WNb8 (space group #139), (110) surface, 13.8 Å film by DFT (r2SCAN) → mean density of states in a window of roughly ±0.2 eV centred on EF 1.217 states/eV per atom
NiPtMo6 (space group #123), neutral missing nickel atom (VNi), 32-atom cell, from the pure elements by DFT-PBEsol → energy of formation 3.12 eV
SrTlO2Br (space group P21/m), (010) surface, 8.7 Å film by PBEsol+D3(BJ) → VBM depth below vacuum 5.63 eV
CdAuCsSe2 (space group #12), neutral missing cadmium atom (VCd), 30-atom cell by DD-RSH-CAM → calculated largest eigenvalue gap in the neighborhood of the Fermi level 2.306 eV, calculated electronic gap between occupied and empty levels 0.022 eV, maximum local spin moment 0.276 μ_B
cubic TiC, substitutional germanium on the titanium site (GeTi), 1 in 16 by DFT-PBEsol → mean density of states in a window of roughly ±0.4 eV centred on EF 0.182 states/eV per atom
Ga2Ta2O2BrCl7 (space group #1) by hybrid DFT (HSE06) (remark: doubtful: it includes the strain energy of another functional's geometry) → enthalpy of mixing ΔH_mix from the C2 end members TaGaOCl4 and TaGaOBr4 -0.811 meV per atom
TiCu2 (space group Cmcm), (100) surface, 11.8 Å film by DFT-PBEsol → mean density of states in a window of roughly ±0.4 eV centred on EF 0.944 states/eV per atom
AlWO4 (space group #12), substitutional tin on the aluminum site (SnAl), 1 in 8 by hybrid DFT (HSE06) (remark: doubtful: the cells may differ in a second way, such as a distortion that only some of them made, so their differences needn't come from the stated change) → calculated largest eigenvalue gap in the neighborhood of the Fermi level 2.100 eV, calculated electronic gap between occupied and empty levels 0.000 eV
PdSrTe (space group #194), neutral palladium-on-tellurium antisite (PdTe), 24-atom cell by DFT (r2SCAN) → mean radial displacement of the defect's first coordination shell (positive outward) -0.014 Å, largest atomic shift in the host crystal 0.061 Å
NbB2 (space group #164), substitutional tungsten on the niobium site (WNb), 1 in 18 by hybrid DFT (HSE06) → substitutional energy 2.24 eV
Sn3PtS7Te (space group R3m), Bi substituting for Sn, 1 in 6 by PET-OMAD-S (machine-learned potential) → substitutional energy 1.00 eV
Ta2AlLaO8 (space group #8), substitutional fluorine on the oxygen site (FO) (site 4 of 8), 6.25% F by r2SCAN+D3(BJ) (remark: doubtful) → net spin magnetic moment per cell 0.333 μ_B, maximum local spin moment 0.060 μ_B
Ruddlesden–Popper Ti2Sr3O7, substitutional lutetium on the strontium site (LuSr) (12-fold site), 1 in 6 by DFT (r2SCAN) (remark: doubtful: the moment doesn't fit the electron count, so bands are partly filled on this k-mesh) → net spin magnetic moment per cell 0.747 μ_B, maximum local spin moment 0.205 μ_B
RuIr4Co3 (space group P4/mmm), (110) surface, 5.6 Å film by DFT-PBEsol → mean density of states in a window of roughly ±0.2 eV centred on EF 1.663 states/eV per atom, spin polarization near the Fermi level -14.12 %, maximum local spin moment 1.204 μ_B
Fe3Ti2Sc (space group #123) by MACE-MPA-0 (machine-learned potential) → bulk elastic modulus 150 GPa
Co3MnB2 (space group #42), neutral manganese-on-cobalt antisite (MnCo) (next to 4 B, 7 Co and 4 Mn), 36-atom cell by DFT-PBEsol → mean radial displacement of the defect's first coordination shell (positive outward) -0.001 Å, largest atomic shift in the host crystal 0.019 Å